First-principles data

rev-vdW-DF2 run on transition state for Cl diffusion into Al-terminated Al₃Ta(110), 1.4 Cl per nm², connecting the most stable surface site and the most stable site between 2.15 and 5 Å deep (remark: rough, as the saddle is mainly a motion of other atoms; the saddle leads to a state with a displaced host atom) finished: vibrational wavenumber of Cl in the frozen host (lower of two modes normal to the path) = 174 cm-1, wavenumber ν̃ of the higher of two localised Cl modes across the path in a static lattice = 325 cm-1